reduced-density amorphous InGaZnO4 (ρ = 5.24 g cm⁻³), Ga atom (with a share of the trapped electrons; neighbours O at 1.91, 1.92 and 1.94 Å; nearest metal Zn at 2.51 Å; 1.72 Å from the defect) at an O vacancy holding one H (charge -1; as H on metal; the missing O was bonded to 1 Ga and 2 Zn; nearest metals Zn at 1.6 Å, Ga at 1.7 Å, Zn at 2.1 Å, Zn at 2.8 Å and Zn at 3.7 Å)
functional: r2SCAN
remark: a learned potential made the glass; it may ionize in a larger cell; metals trap two of the electrons, and in HSE06 such forms are almost never as stable as charge +1
gain of s electrons in the atom's sphere (relative to the same atom without the defect): 0.11